crystal; system; theory; remark; result
C at the [1-210](10-12) STGB in hcp Ru (tilt axis [1-210], boundary plane (10-12)); most favorable interstitial site, 1 solute per 0.69 nm² of boundary; DFT (r2SCAN); this method missed its lab check; energy change on moving the solute from an interstitial site in bulk Ru to the segregation site -0.82 eV
B at the coincidence interface of Ru(0001) with β-Si3N4(0001); area per solute 1.58 nm², supercell with 25:3 surface cells, rotation angle 30°, in-plane strains in Si3N4 of 2.6% and 2.6%; DFT-PBEsol; "not checked against measurements; an idealized interface, with no sites tried inside the Si3N4"; segregation energy at the most stable site, relative to an interstitial site in bulk Ru (negative = favorable segregation) -1.79 eV